Within HSE06+rVV10 on r²SCAN+rVV10 geometries, one Zr atom on a free-standing 1H-WS2 sheet missing one complete WS_6 trigonal prism (remark: the same calculation in r2SCAN+rVV10 missed its lab check; the empty opening is metastable) is found to have a binding energy at the most stable site, relative to the free atom (positive = bound) of 9.23 eV, a transition-state energy relative to the isolated atom, for passage through the sheet of -8.99 eV, an energy at the most stable site relative to an adatom on the pristine sheet of -6.89 eV and a transition-state energy of through-layer migration, adatom on the pristine layer as reference of -6.64 eV.
solid Fe(C5H4F)2 (C5H4F has SMILES Fc1cc[cH-]c1) (molecular crystal, space group P21/c, 4 formula units per primitive cell) was studied in rev-vdW-DF2 (remark: this method missed its lab check on differences between like compounds; this functional's sublimation energies depend on the pseudopotentials), where its sublimation energy at 0 K without ZPE equals 89.9 kJ mol⁻¹, its ΔH_subl at T = 298 K equals 84.0 kJ mol⁻¹, its energy required to separate the crystal into isolated molecules frozen at their crystal geometry equals 93.6 kJ mol⁻¹ and its ΔE_relax (isolated molecule, crystal geometry → optimized geometry) equals -3.7 kJ mol⁻¹.